{"compound": "rutile titanium(IV) oxide", "system": "point defect V_Ti, defect charge -1, electron spin 1/2, point symmetry ~C1", "method": "r²SCAN on HSE06 geometries", "remark": "this charge is never the stable one; the state is in doubt", "sum of O atomic spin populations [electrons]": 1.01, "sum of Ti atomic spin populations [electrons]": -0.01}
{"compound": "CH3N(C)CH3 adsorbed on Co(0001)", "method": "r²SCAN+rVV10//rev-vdW-DF2", "remark": "the same calculation in rev-vdW-DF2 missed its lab check", "formation energy taking CH₄(g), NH₃(g) and H₂(g) as reference states [eV]": 3.01}